Calculated properties

| Formula | Space group | System | Method | Remark | Result |
|---|---|---|---|---|---|
| interstitial O₂ molecule in a-InZnO with In:Zn = 1:2 | - | at a site beside a void where it rests at charge 0 as a triplet O2 molecule, with O bonded to no metal, and O bonded to Zn at 2.34 Å, Zn at 2.44 Å, Fermi level at the conduction band minimum, against O2 gas | HSE06 hybrid DFT | a learned potential made the glass; not checked against measurements, and a related check on crystals missed; without dispersion; one site in one model; includes a lasting rearrangement of the glass | E_form, charge state 0 1.52 eV |
| HF adsorbed on Ge(100)-(2×1), with one H on each dimer atom | - | coverage 0.78 per nm², intact | r²SCAN+rVV10 | - | d_min(H_ads···H_surf), nonbonded 1.81 Å; largest change in F–H bond distance upon adsorption 0.011 Å |
| the reaction CH2C(O)N* → CH2* + NCO* on Cu(111) | - | - | optB88-vdW//rev-vdW-DF2 | the same calculation in rev-vdW-DF2 missed its lab check | reaction barrier measured from the adsorbed reactant 0.80 eV |
| β-Si₃N₄(0001) with surface group densities of 6.0 nm⁻² (OH) and 6.0 nm⁻² (NH) | - | reaction [C4H12NSi]* + Ru(tmm)(CO)3 → [C4H12NSi]Ru(tmm)(CO)2* + CO (Ru(tmm)(CO)3 = tricarbonyl(trimethylenemethane)ruthenium) at a full inhibitor layer of bis(dimethylamino)dimethylsilane (bound by SiMe2(NMe2)2 + H* → SiC4H12N* + C2H7N; 2.0 per nm²), less one molecule per cell,, 1.50 nm² supercell | r²SCAN+rVV10 | an unconfirmed saddle; the slab has a lower form | Bader charge on the reacting N atom in the transition state -1.45 e; Bader charge on the reacting Ru atom in the transition state 0.87 e; Bader charge on the reacting C atom in the transition state 1.10 e |
| wurtzite AlN | P6₃mc, no. 186 | RTA solution of the Boltzmann transport equation at 300 K | HSE06 (partly with r²SCAN force constants) + Boltzmann transport (3- and 4-phonon and isotope scattering) | - | cutoff phonon mean free path for 10% accumulation of κ_lat 45 nm; cutoff phonon mean free path for 50% accumulation of κ_lat 280 nm; cutoff phonon mean free path for 90% accumulation of κ_lat 4700 nm |
| gas-phase dissociation AlH(OiPr) → AlH + OiPr | - | - | r²SCAN-D4//ωB97X-D3(BJ) | not checked against measurements | bond dissociation energy (BDE) at 0 K 3.64 eV |
| gas-phase dissociative ionization e⁻ + AsHMe → AsH⁺ + CH3 + 2 e⁻ | - | - | ωB97M-V//ωB97X-D3(BJ) | not checked against measurements | thermodynamic threshold energy at 0 K 11.95 eV |
| adsorbed NO layer on N-terminated ε-phase TaN(10-11) | - | surface cell area 1.12 nm² | rev-vdW-DF2 | - | surface work function at 0.9 adsorbates/nm² 4.64 eV; average net Bader charge on each adsorbate at 0.9 nm^-2 -1.52 e; surface work function at 1.8 adsorbates/nm² 5.11 eV; average net Bader charge on each adsorbate at 1.8 nm^-2 -1.50 e; surface work function at 2.7 adsorbates/nm² 5.27 eV; average net Bader charge on each adsorbate at 2.7 nm^-2 -1.53 e |